a-ZrO₂–largely disordered Hf₃Ba interface
functional: r²SCAN
remark: a learned potential made the glass
Φm,vac (separated metal slab): 2.747 eV
work per unit area to separate the interface without relaxation: 4.433 J/m²

a-HfO₂–HfMg interface
functional: r²SCAN
remark: a learned potential made the glass
Φm,vac (separated metal slab): 3.498 eV
work per unit area to separate the interface without relaxation: 2.449 J/m²